Computed values

Within r2SCAN, PdPt₂Sn₄ (space group C2/m, monoclinic) is found to have a D(E_F) of 0.38 per eV per atom.
La₈PdZn₂ (space group C2/m, monoclinic) was studied in r2SCAN, where its D(E_F) equals 0.99 per eV per atom.
CaAu₄In₂Al (space group R3̄m, rhombohedral) was studied in r2SCAN, where its D(E_F) equals 0.30 per eV per atom.
Within r2SCAN, Nb₂GeB (space group P6₃/mmc, hexagonal) is found to have a D(E_F) of 0.48 per eV per atom.
TiV4 (space group P42/mnm) was studied in r2SCAN, where its D(E_F) equals 1.05 per eV per atom.
ScIrPdAl (space group F-43m) was studied in r2SCAN, where its D(E_F) equals 0.46 per eV per atom.
Within r2SCAN, Rh₅Ir₆Zn (space group Immm, orthorhombic) is found to have a D(E_F) of 1.06 per eV per atom.
Hf₂ZnC (space group R3m, rhombohedral) was studied in r2SCAN, where its D(E_F) equals 0.68 per eV per atom.
MgIr₃B₄ (space group Cmcm, orthorhombic) was studied in r2SCAN, where its D(E_F) equals 0.17 per eV per atom.
Within r2SCAN, Y6SbAs2P3 (space group C2/m) is found to have a D(E_F) of 0.093 per eV per atom.
Mg₆AgGa (space group I4/mmm, tetragonal) was studied in r2SCAN, where its D(E_F) equals 0.33 per eV per atom.
Within r2SCAN, La₂PtCuZn₄ (space group Amm2, orthorhombic) is found to have a D(E_F) of 0.41 per eV per atom.
Within r2SCAN, NiCu₄Au₅ (space group P4/mmm, tetragonal) is found to have a D(E_F) of 0.35 per eV per atom.
Within r2SCAN, La2CoRhSi4 (space group Amm2) is found to have a D(E_F) of 0.49 per eV per atom.
Ba₂Au₂BiAs (space group P6̄m2, hexagonal) was studied in r²SCAN+rVV10, where its D(E_F) equals 0.058 per eV per atom.
Fe3Co (space group C2/m) was studied in r2SCAN, where its D(E_F) equals 0.34 per eV per atom.
MnPd₄Au₂ (space group P1, triclinic) was studied in r2SCAN, where its D(E_F) equals 0.36 per eV per atom.
CoNi₃Ge₄ (space group Pm, monoclinic) was studied in r2SCAN, where its D(E_F) equals 0.31 per eV per atom.
MgZr₂S₄ (space group P2/m, monoclinic) was studied in r2SCAN, where its D(E_F) equals 0.36 per eV per atom.
HfZr2Zn (space group P4/mmm) was studied in r2SCAN, where its D(E_F) equals 1.04 per eV per atom.
Within r2SCAN, L21 Pd₂HfAl is found to have a D(E_F) of 0.55 per eV per atom.
Within r2SCAN, SrPdPtGa₅ (space group Imm2, orthorhombic) is found to have a D(E_F) of 0.26 per eV per atom.
Within r2SCAN, La₂ZnGe₆ (space group Cmce, orthorhombic) is found to have a D(E_F) of 0.33 per eV per atom.
Within r2SCAN, Mg₃PdAu₄ (space group P4/mmm, tetragonal) is found to have a D(E_F) of 0.29 per eV per atom.